Calculated properties

MACE-MPA-0+D3(BJ) (machine-learned potential) gives the neutral Hf vacancy (next to 6 S) in Zr2Hf3S6Se4 (P3m1, #156) (pure-element reservoirs, 45-atom supercell) an E_f of 6.80 eV.

BEEF-vdW gives a neutral O vacancy (site 4 of 4) in Lu2TaNbO8 (P2) (24-atom cell, from the pure elements) (remark: doubtful: it includes the strain energy of another functional's geometry) an E_f of 6.20 eV.

DFT (LDA) predicts that a neutral Ba vacancy in BaAgInP2 (C2/m) (30-atom cell, from the pure elements) (remark: doubtful: it includes the strain energy of another functional's geometry) has an E_f of 3.97 eV.

DFT-r2SCAN predicts that neutral interstitial N in Al3MnLa (Pm-3m, #221) (pure-element reservoirs, 40-atom supercell) has an E_f of -0.80 eV.